Task: estimate the HSE06 on r2SCAN geometries result for an O atom (bonded to 1 In, 1 Ga and 1 Zn; 3.00 Å from the defect) at an O vacancy (charge +2; the missing O was bonded to 1 In, 1 Ga and 1 Zn; nearest metals Zn at 2.2 Å, Ga at 3.0 Å, Zn at 3.4 Å, In at 3.4 Å and Zn at 3.4 Å) in low-density a-InGaZnO4 model with ρ = 5.24 g·cm⁻³ (remark: such values missed their lab check; a learned potential made the glass; the structure isn't a minimum in HSE06; includes a lasting rearrangement of the glass).
Answer: ¹⁷O quadrupolar coupling constant C_Q 6.43 MHz